Compound; Space group; Case; Functional; Result
AgCuO4Pd; Imma, No. 74; +0.5% isotropic strain within the (001) plane; r2SCAN meta-GGA; "longest distance from Cu to its first shell of neighbours 1.914 Å; strain normal to the (001) plane -0.694 %"
CaNi2O4Sb2Se2; I4/mmm, No. 139; uniaxial strain ε = +2.4% along [110]; r2SCAN+rVV10; mean transverse strain -0.586 %
Co4Ge4V3Zr; Pm, No. 6; -; HSE06 hybrid DFT; density of states within about 0.4 eV of the Fermi level 0.367 states/eV per atom
C6H7FO3; P1, No. 1; -; DD-r2SCANH; calculated band gap 9.4 eV